Simulation summary

## As dangling bond with three Ga back bonds close to the interface of HfO2 on (110) GaAs, 1.1 Å into the GaAs from interface 2, the lower (110) face of GaAs against HfO2
HSE06 results
remark: one site in one model; this method failed its lab check on Si and SiC
vertical trap level above EV of GaAs, charge state 0 → -1: 0.69 eV
relaxation energy after the vertical transition from charge 0 to -1: 0.57 eV
total mass-weighted displacement, 0/-1: 5.7 amu^½ Å